| compound | symmetry | theory | V/N [Å³/atom] |
|---|---|---|---|
| TiAu2Zn | Fm-3m, no. 225 | r2SCAN meta-GGA | 16.2 |